compound & system & theory & remark & atomic s spin population ρs in the PAW sphere [electrons] & p contribution to the atom's net spin in its projector augmented-wave (PAW) sphere [electrons] \\
\hline
amorphous indium-zinc oxide (1:3 In:Zn) & O atom (neighbours Zn at 1.96 Å (which has 4 O), Zn at 2.01 Å (4 O), Zn at 2.12 Å (5 O), In at 2.21 Å (6 O); H at 2.19 Å; 2.19 Å from the defect) at interstitial H (charge 0; as H on metal; nearest metals Zn at 1.9 Å, Zn at 2.2 Å, Zn at 2.7 Å, Zn at 2.7 Å and Zn at 2.9 Å) & HSE06 on r²SCAN geometries & a learned potential made the glass; this form is never the stable one in HSE06 & 0.008 & 0.131 \\